Computed values

r2SCAN meta-GGA gives Sc_Si substitutional defect at a 30° Shockley partial with Si core in carborundum (No. 216) (Burgers vector 1/6⟨112⟩, line along ⟨110⟩, glide plane (111), core structure: glide set, with its core atoms paired along the line, one defect per 12.3 Å of line) a distance between scandium and its closest atom in the bulk, charge -1 of 2.10 Å and a Lowdin charge of Sc, bulk defect in charge state -1 of 1.04 e.